{"formula": "O at the (11-21)[1-100] symmetric tilt grain boundary in hcp Ru", "case": "interstitial, 1.19 solute atoms per nm²", "xc": "r2SCAN", "min. O-Ru interatomic distance, d_min [angstrom]": 1.93, "Bader charge of the O solute [e]": -0.99, "solute-induced expansion normal to the boundary (relative to the clean boundary) [angstrom]": 0.06}